Computed values

| Formula | Case | Method | Largest angle subtended at Hf by Cl and Si [deg] |
|---|---|---|---|
| gaseous Hf(SiH3)Cl3⁻ | doublet, anion of: trichloro(silyl)hafnium | ωB97X-D3(BJ) | 127 |
| gaseous Hf(SiMe3)Cl3⁻ | doublet, anion of: trichloro(trimethylsilyl)hafnium | ωB97X-D3(BJ) | 127 |